Q: What does r2SCAN+rVV10 give for monoclinic AgTeCl$_6$ [C2/m]?
A: The shortest Te–Cl bond length is 2.48 angstrom and the shortest Ag–Cl bond length is 2.55 angstrom.

Task: estimate the r2SCAN result for LaMnAgSi2 [I-4m2].
Answer: shortest Si–Si bond length 2.41 angstrom, shortest Ag–Si bond length 2.58 angstrom, shortest Mn–Si bond length 2.58 angstrom and shortest La–Si bond length 3.25 angstrom